N adatom layer on the (10-11) face of ruthenium, in-plane cell area 0.93 nm² by optB88-vdW//rev-vdW-DF2 (remark: the surface itself rearranges) => integral formation energy per adsorbate at 15.1 nm⁻², referred to gaseous N2 0.10 eV, integral formation energy per adsorbate at 16.2 nm⁻², referred to gaseous N2 0.21 eV